DFT results

Mg$_{2}$Ir (I4/mmm, #139), (001)-oriented surface, slab: large | r2SCAN | H adsorption energy (r2SCAN) -0.49 eV | CO adsorption energy (r2SCAN) -1.10 eV | r²SCAN adsorption energy difference ΔE_H − ΔE_CO 0.61 eV
Co2Al2Ge (P-3m1), (01-11) surface | r2SCAN | H adsorption energy (r2SCAN) -0.72 eV | N adsorption energy (r2SCAN) -0.52 eV | r2SCAN-calculated ΔΔE_ads(H − N) -0.20 eV
Pt4ZnGa4Si3 (P-43m), (111) surface, slab: large | r2SCAN | H adsorption energy (r2SCAN) -0.42 eV | CO adsorption energy (r2SCAN) -0.77 eV | r²SCAN adsorption energy difference ΔE_H − ΔE_CO 0.35 eV
Ta$_{6}$Au$_{3}$N$_{2}$ (C2/m, #12), (001)-oriented surface | r2SCAN | H adsorption energy (r2SCAN) -0.06 eV
HfZr$_{2}$Pd$_{2}$ (P4/nmm, #129), (001)-oriented surface, slab: large | r2SCAN | H adsorption energy (r2SCAN) -0.27 eV
NiAs-type CoSb (P6$_{3}$/mmc, #194), (20$\bar{2}$1)-oriented surface, slab: large | r2SCAN | H adsorption energy (r2SCAN) -0.52 eV | S adsorption energy (r2SCAN) -0.85 eV | r2SCAN-calculated ΔΔE_ads(H − S) 0.32 eV
LaIrBr (P$\bar{3}$m1, #164), (0001)-oriented surface, slab: large | r2SCAN | H adsorption energy (r2SCAN) 0.17 eV | CO adsorption energy (r2SCAN) -0.03 eV | r²SCAN adsorption energy difference ΔE_H − ΔE_CO 0.20 eV
MnFe$_{6}$B$_{2}$ (Immm, #71), (111)-oriented surface | r2SCAN | H adsorption energy (r2SCAN) -0.81 eV
LiCu$_{2}$P (P$\bar{3}$m1, #164), (0001)-oriented surface, slab: large | r2SCAN | H adsorption energy (r2SCAN) 0.11 eV | CO adsorption energy (r2SCAN) -0.38 eV | r²SCAN adsorption energy difference ΔE_H − ΔE_CO 0.49 eV
AgPd$_{3}$S$_{4}$ (P2/m, #10), (001)-oriented surface, slab: large | r2SCAN | H adsorption energy (r2SCAN) -0.04 eV | S adsorption energy (r2SCAN) -0.04 eV | r2SCAN-calculated ΔΔE_ads(H − S) 0.00 eV
Co4N (Pm-3m), (100) surface | r2SCAN | H adsorption energy (r2SCAN) -0.79 eV
HfZnGe (I4/mmm, #139), slab: large | r2SCAN (remark: −0.08 eV on another face) | H adsorption energy (r2SCAN) -0.60 eV
MgZr3Bi2 (P4/nmm), (001) surface, slab: large | r2SCAN | H adsorption energy (r2SCAN) 0.55 eV
NiCu$_{2}$Ga$_{5}$ (R$\bar{3}$m, #166), (10$\bar{1}$4)-oriented surface, slab: large | r2SCAN | H adsorption energy (r2SCAN) -0.20 eV | CO adsorption energy (r2SCAN) -1.17 eV | r²SCAN adsorption energy difference ΔE_H − ΔE_CO 0.97 eV
Sc3Hf2N5 (R-3m), (10-110) surface | r2SCAN | H adsorption energy (r2SCAN) -0.32 eV
L21 Ni$_{2}$MnSn, (110)-oriented surface, slab: large | r2SCAN | H adsorption energy (r2SCAN) -0.67 eV | CH$_{3}$ adsorption energy (r2SCAN) 0.68 eV | r²SCAN adsorption energy difference ΔE_H − ΔE_CH$_{3}$ -1.35 eV
Ni$_{7}$Cu$_{4}$Sn$_{3}$Sb$_{5}$ (Amm2, #38), (001)-oriented surface, slab: large | r2SCAN | H adsorption energy (r2SCAN) -0.41 eV | CH$_{3}$ adsorption energy (r2SCAN) 0.92 eV | r²SCAN adsorption energy difference ΔE_H − ΔE_CH$_{3}$ -1.33 eV
Sr$_{2}$CoVAsO$_{3}$ (P4/nmm, #129), (001)-oriented surface, slab: large | r2SCAN | H adsorption energy (r2SCAN) 0.47 eV
TaRh$_{6}$In$_{5}$ (Cmmm, #65), (010)-oriented surface | r2SCAN | H adsorption energy (r2SCAN) -0.35 eV | S adsorption energy (r2SCAN) -0.88 eV | r2SCAN-calculated ΔΔE_ads(H − S) 0.53 eV
Sr4La12Ni16Sn29Sb3 (Cmm2) | r2SCAN (remark: −0.30 eV on another face) | H adsorption energy (r2SCAN) -0.83 eV
Ni8Cu3Ga4Sn2Ge2 (R-3m), (0001) surface | r2SCAN | H adsorption energy (r2SCAN) 0.06 eV | CH$_{3}$ adsorption energy (r2SCAN) 0.60 eV | r²SCAN adsorption energy difference ΔE_H − ΔE_CH$_{3}$ -0.54 eV
NaCaPt$_{6}$Ag$_{2}$B$_{2}$ (P6/mmm, #191), (0001)-oriented surface, slab: large | r2SCAN | H adsorption energy (r2SCAN) -0.42 eV | S adsorption energy (r2SCAN) -1.29 eV | r2SCAN-calculated ΔΔE_ads(H − S) 0.87 eV
Pd5Te6 (P-31m), (0001) surface, slab: large | r2SCAN | H adsorption energy (r2SCAN) 0.16 eV | CO adsorption energy (r2SCAN) -1.28 eV | r²SCAN adsorption energy difference ΔE_H − ΔE_CO 1.44 eV
MnAl$_{2}$B (Pmmm, #47), (001)-oriented surface, slab: large | r2SCAN | H adsorption energy (r2SCAN) -0.04 eV | N adsorption energy (r2SCAN) -1.27 eV | r2SCAN-calculated ΔΔE_ads(H − N) 1.23 eV
Ni$_{2}$Pt$_{9}$CuZn$_{3}$Al (Pmmm, #47), (101)-oriented surface | r2SCAN | H adsorption energy (r2SCAN) -0.72 eV | OH adsorption energy (r2SCAN) -0.26 eV | r²SCAN adsorption energy difference ΔE_H − ΔE_OH -0.46 eV
TiNb$_{3}$O$_{4}$ (I4/mmm, #139), (100)-oriented surface | r2SCAN | H adsorption energy (r2SCAN) -0.58 eV
NaNi$_{2}$SbAs$_{2}$ (P6$_{3}$/mmc, #194), (0001)-oriented surface, slab: large | r2SCAN | H adsorption energy (r2SCAN) 0.00 eV
Cu$_{4}$ZnAl (Pmmn, #59), (001)-oriented surface | r2SCAN | H adsorption energy (r2SCAN) -0.14 eV | CH$_{3}$ adsorption energy (r2SCAN) 1.17 eV | r²SCAN adsorption energy difference ΔE_H − ΔE_CH$_{3}$ -1.31 eV
Cu$_{2}$TeBr (R3m, #160), (01$\bar{1}$8)-oriented surface, slab: large | r2SCAN | H adsorption energy (r2SCAN) -0.08 eV | CO adsorption energy (r2SCAN) -0.63 eV | r²SCAN adsorption energy difference ΔE_H − ΔE_CO 0.55 eV
Ti2CN (P4/mmm) | r2SCAN | H adsorption energy (r2SCAN) -0.02 eV
SrCu$_{2}$Ge$_{2}$ (I4/mmm, #139), (103)-oriented surface, slab: large | r2SCAN | H adsorption energy (r2SCAN) -0.18 eV
CaTiN$_{2}$ (Cmc2$_{1}$, #36) | r2SCAN (remark: −0.61 eV and −0.47 eV on other faces) | H adsorption energy (r2SCAN) -0.18 eV